Crystal, Case, Theory, Remark, Result
rock salt AlN with Be on 8.33% of the cation sites and Hf on 8.33% of the cation sites, "stress-free, one quasi-random Al40Be4Hf4N48 cell", HSE06 on r2SCAN+rVV10 geometries, this method missed its lab check, calculated electronic band gap (counting any defect levels) 3.51 eV
polar orthorhombic (Pca21) Hf0.5Zr0.5O2 with Ti on 12.5% of the cation sites, "clamped to the polar phase's (111) plane at +2% biaxial strain, in its own lowest orientation, one quasi-random Hf14Zr14Ti4O64 cell", HSE06 on r2SCAN+rVV10 geometries, not checked against measurements, calculated electronic band gap (counting any defect levels) 4.65 eV
polar Pca2₁ HfO2 containing La on 6.25% of cation sites together with compensating O-site vacancies on 1.56% of O sites, "epitaxial constraint: polar phase (111), biaxial strain 0%, orientation of lowest energy for this phase, 1 SQS, Hf30La2O63", DFT (LDA), not checked against measurements, calculated electronic band gap (counting any defect levels) 3.48 eV
Pca2₁ Hf0.5Zr0.5O2 with 6.25% Ce on the cation sites, "(001)-oriented film at +3% epitaxial strain, biaxial, one Hf15Zr15Ce2O64 special quasirandom structure, uniform switching through the Pbcm phase, oxygen ions passing through the cation planes", HSE06 on r2SCAN+rVV10 geometries, -, calculated electronic band gap (at the transition state) 3.33 eV
zinc blende GaN with Li on 12.5% of the cation sites and Ti on 25% of the cation sites, "stress-free, one quasi-random Ga30Ti12Li6N48 cell", DFT-r2SCAN, the same calculation in HSE06 missed its lab check, calculated electronic band gap (counting any defect levels) 0.86 eV
an SnS-type monolayer of SiSe, relaxed from a polar start, DFT (LDA), not checked against measurements; another form is lower than the polar one, calculated electronic band gap 0.33 eV
an α-In2Se3-type monolayer of In2Te3, "relaxed from a polar start, fourfold metal below and sixfold above", HSE06 on r2SCAN+rVV10 geometries, not checked against measurements, calculated electronic band gap 1.29 eV
co-substituted layered hexagonal Al0.67Sc0.33N (no buckling allowed) with Hf at a cation fraction of 4.17% and C at an anion fraction of 4.17%, "fully relaxed, single Al30Sc16Hf2C2N46 SQS", r2SCAN+rVV10, the same calculation in HSE06 missed its lab check, calculated electronic band gap (counting any defect levels) 1.13 eV
wurtzite Al0.75Sc0.25N with 4.17% Zn and 4.17% Hf on the cation sublattice, "zero stress, single Al32Sc12Hf2Zn2N48 SQS, lowest-energy unconstrained switching path found, 48 f.u. reversed", HSE06 on r2SCAN+rVV10 geometries, -, calculated electronic band gap (at the transition state) 4.00 eV
"Li+Si co-substituted GaN in the zinc blende structure (cation site fractions: Li 4.17%, Si 8.33%)", "fully relaxed, single Ga42Si4Li2N48 SQS", HSE06 on r2SCAN+rVV10 geometries, this method missed its lab check, calculated electronic band gap (counting any defect levels) 2.61 eV
"monolayer SnGeSSe adopting the SnS structure, with Ge and Se located above Sn and S", "polar initial guess, then relaxed", DFT-r2SCAN, not checked against measurements, calculated electronic band gap 1.71 eV
"Sc,Mo co-doped antipolar orthorhombic Pbca ZrO2 with 12.5% Sc and 6.25% Mo on the cation sites", "fully relaxed, single Zr26Sc4Mo2O64 SQS", HSE06 on r2SCAN+rVV10 geometries, not checked against measurements, calculated electronic band gap (counting any defect levels) 3.06 eV
rock salt Al0.67Sc0.33N with C on 4.17% of the anion sites and O on 4.17% of the anion sites, "stress-free, one quasi-random Al32Sc16C2N44O2 cell", HSE06 on r2SCAN+rVV10 geometries, this method missed its lab check, calculated electronic band gap (counting any defect levels) 2.38 eV
perovskite BaTiO3 with 1 Sc and 1 Nb both substituting for Ti per 8 formula units, "lowest-energy config. found, stress = 0, SG Cm", HSE06 on r2SCAN+rVV10 geometries, not checked against measurements, calculated electronic band gap 3.46 eV
monoclinic (P21/c) ZrO2 with Ba on 6.25% of the cation sites and compensating vacancies on 3.12% of the O sites, "clamped to the polar phase's (111) plane at +2% biaxial strain, in its own lowest orientation, one quasi-random Zr30Ba2O62 cell", HSE06 on r2SCAN+rVV10 geometries, not checked against measurements, calculated electronic band gap (counting any defect levels) 5.33 eV
polar Pca2₁ ZrO2 with cation-site fractions of 6.25% Zn and 6.25% Mo, "0 GPa, one Zr28Zn2Mo2O64 quasirandom supercell, spatially uniform +P to −P switching, cross-plane oxygen motion through Pbcm", HSE06 on r2SCAN+rVV10 geometries, -, calculated electronic band gap (at the transition state) 3.22 eV